Calculated properties

According to BEEF-vdW, a P substitutional on O (PO) (site 2 of 5) in triclinic Li4MoO5 (P-1) (substituted fraction x = 1/20) has a calculated widest gap near the Fermi level of 0.960 eV and a calculated gap between filled and empty levels of 0.504 eV.

At the r²SCAN level, a Sb substitutional on Hf (SbHf) (next to 6 Se) in a sheet of ordered Hf0.6Zr0.4S0.8Se1.2 (substituted fraction x = 1/6) (remark: doubtful) shows a net spin moment of the cell of 0.333 μB and a largest spin moment on one atom of 0.042 μB.

At the MS0 level, monoclinic ordered Cs1.5Rb0.5Te0.5S0.5Se2 (Cm) shows an energy of formation of -0.94 eV/atom.

According to GGA-PBEsol, a neutral Si-site vacancy (VSi) (site 5 of 5) in tetragonal ordered MoGe0.75Si1.25 (P4mm) (simulation box of 48 atoms) has a density of states within about 0.4 eV of the Fermi level of 0.279 states/eV per atom.

As measured, Si0.5Ge0.5 (alloy, amorphous) has an optical gap of 1.45 eV (film, hydrogenated a-Si,Ge:H, about 50 at.% Ge, glow discharge, Tauc plot). At the LDA level, Sb substituting for Si in SiGe (P4122) (1 in 32) shows a calculated widest gap near the Fermi level of 0.343 eV and a calculated gap between filled and empty levels of 0.000 eV.

According to r2SCAN+rVV10, MgScNiCu (F-43m) has a density of states within about 0.4 eV of the Fermi level of 0.622 states/eV per atom.

According to r²SCAN, a neutral Ga-on-Al antisite in InGa3Al2P6 (C222) (24-atom cell, from the pure elements) has a defect formation energy of 0.46 eV.

At the HSE06+D3(BJ) level, a sheet of TaMo4Se10 (P1) (2 layers) shows a density of states within about 0.2 eV of the Fermi level of 0.252 states/eV per atom.

At the HSE06+D3(BJ) level, a Rh substitutional on Sb (RhSb) (3-fold site) in monoclinic Sb2AsS2 (C2/m) (substituted fraction x = 1/12) shows a calculated widest gap near the Fermi level of 0.845 eV and a calculated gap between filled and empty levels of 0.845 eV.

According to LDA, tetragonal Fr2AsOF5 (I4mm) has a mean electron mass of 0.59 m_e.

According to r2SCAN+D3(BJ), a Te substitutional on Se (TeSe) (site 1 of 2) in 4H(b)-TaSe2 (substituted fraction x = 1/24) has a lattice constant a of 3.472 Å, a lattice constant c of 25.32 Å, a mean distance from the doped site to its 3 nearest neighbours of 2.774 Å and a change in volume per atom of 0.872 %.

According to r²SCAN, F substituting for O (site 8 of 8) in MgSn3Zn4O8 (Pm) (1 in 16) has a net spin moment of the cell of 0.999 μB and a largest spin moment on one atom of 0.043 μB.

According to MACE-MPA-0 (machine-learned potential), the (11-20) surface plane of rhombohedral K4ZnSb2 (R-3m) (11.9 Å thick) has a surface energy of 0.25 J/m2.

At the mTASK level, monoclinic ordered Cd0.2Hg0.2Mg0.3Zn0.3Se (Pm) shows a hole mass (harmonic mean over directions) of 0.398 m_e and a median energy of the optical transitions of 7.223 eV.

According to LDA, the (100) surface plane of tetragonal AgZn2BO4 (I-42m) (11.8 Å thick) has an electron affinity of 6.11 eV.

According to r2SCAN+rVV10+SOC, rhombohedral Ba6IrPtAu2 (R3) has a density of states within about 0.4 eV of the Fermi level of 0.626 states/eV per atom.